crystal & symmetry & theory & bulk modulus [GPa] & observed \\
\hline
MnSiP$_{5}$ & P1 & DFT-PBEsol & 141 & - \\
LiNbB$_{4}$ & Immm & DFT-PBEsol & 218 & - \\
chalcopyrite CuInSe2 & I-42d & DFT-r2SCAN & 61 & bulk modulus = 53.6 GPa (chalcopyrite) \\
GeTaS3 & Pnma & DFT-r2SCAN & 24 & - \\
YbHg$_{2}$ & P6/mmm & DFT-PBEsol & 57 & - \\
HfTi$_{5}$O$_{6}$ & P$\bar{6}$ & r2SCAN+U & 190 & - \\
Nb2Ni & Fmmm & DFT-r2SCAN & 192 & - \\
Pb$_{2}$P$_{2}$Se$_{6}$ (lead hexaselenohypodiphosphate) & R$\bar{3}$ & DFT-r2SCAN & 16 & - \\
YScO$_{2}$(O$_{2}$) & Cm & DFT-r2SCAN & 172 & - \\
BaGeN$_{2}$ & Cmce & DFT-r2SCAN & 96 & - \\
PtAlSi & F$\bar{4}$3m & DFT-r2SCAN & 166 & - \\
Ca$_{3}$Rh$_{5}$In & P$\bar{3}$m1 & DFT-r2SCAN & 120 & - \\
K$_{3}$AlO$_{3}$ & C2/m & DFT-r2SCAN & 46 & - \\
ZnBe$_{3}$Te$_{4}$ & C2 & DFT-r2SCAN & 57 & - \\
BiGaTi5HfH2 & P4/mmm & DFT-PBEsol & 129 & - \\
LiO2 & P63/mmc & DFT-r2SCAN & 63 & - \\